Task: estimate the rev-vdW-DF2 result for an ultrathin sheet of ZrTi₂Sn₂Se₁₀ (C2/m, #12) (1 layer thick).
Answer: valence band maximum below the vacuum level 5.7 eV

Task: estimate the r²SCAN result for the Cd₂ZnSSe₂ (110) surface (Cmc2₁, #36) (12.4 Å slab).
Answer: electron affinity (EA) 4.4 eV

Q: What does r²SCAN give for a Zn dopant on a Pd site (site 2 of 4) in PtPd₉Bi₂ (P4/mmm, #123) (sublattice concentration 1/18)?
A: The length of lattice vector c is 12.33 Å, the mean dopant-site bond length (CN = 12) is 2.873 Å and the ΔV/V (per-atom volumes) is 0.514 %.

Task: estimate the GGA-PBEsol result for the (11-20) surface of CoPdNi2 (P3m1) (7.7 Å film).
Answer: specific surface energy 2.2 J/m^2

Q: What does BLYP give for TaVGe (P6̄2m, #189)?
A: The D(E) averaged from about 0.4 eV below to about 0.4 eV above EF is 0.660 states/eV per atom, the spin polarization near EF is -13.44 % and the maximum site-projected spin moment is 1.187 μB.

Task: estimate the rev-vdW-DF2 result for an Au dopant on a Ru site in Ta₂CrRu (Fm3̄m, #225) (sublattice concentration 1/8).
Answer: D(E) averaged from about 0.4 eV below to about 0.4 eV above EF 0.518 states/eV per atom

Q: What does GGA-PBEsol give for the Pd₂Cu₇ (112̄0) surface (P3̄1m, #162) (4.5 Å slab) (remark: doubtful)?
A: The D(E) averaged from about 0.2 eV below to about 0.2 eV above EF is 0.309 states/eV per atom.

Q: What does HSE give for neutral In on the Pd site in Zr₂PtPdCu₂In₂ (P4̄m2, #115) (32-atom cell, chemical potentials of the pure elements) (remark: doubtful: it includes the strain energy of another functional's geometry)?
A: The E_f is 2.2 eV.

Q: What does r²SCAN give for Ir₂SbAsTe₂ (P2₁, #4) (remark: doubtful: two programs disagree under PBEsol)?
A: The enthalpy of formation is -0.5 eV atom⁻¹.

Task: estimate the HSE result for neutral Mg on the Y site (12-fold site) in MgYSn₂ (I4̄2m, #121) (32-atom cell, chemical potentials of the pure elements) (remark: doubtful: it includes the strain energy of another functional's geometry).
Answer: E_f 2.5 eV

Task: estimate the HSE result for CsRb₃Br₄F₄ (Amm2, #38).
Answer: enthalpy of formation -1.9 eV atom⁻¹

Task: estimate the HISS result for the HfFeNiSi₂ (100) surface (I4̄m2, #119) (5.5 Å slab) (remark: doubtful).
Answer: WF 4.6 eV

Q: What does GGA-PBEsol give for Mn4ZnGaC2 (P-6m2)?
A: The net spin moment is 0.9 Bohr magnetons per atom.

Q: What does GGA-PBEsol give for the (010) surface of BaAg2VS4 (I222) (7.0 Å film)?
A: The mean nearest-neighbor separation is 2.371 Å, the distance between the top and bottom atomic planes of the slab is 6.368 Å and the minimum interatomic distance is 2.185 Å.

Q: What does GGA-PBEsol give for the Nb₂Te₃ (110) surface (P2₁/m, #11) (9.5 Å slab)?
A: The WF is 3.6 eV.

Q: What does r²SCAN+D3(BJ)-ATM+SOC give for a neutral Hf vacancy in Hf₂TiPt₉ (P4/mmm, #123) (simulation box of 48 atoms)?
A: The D(E) averaged from about 0.4 eV below to about 0.4 eV above EF is 0.378 states/eV per atom.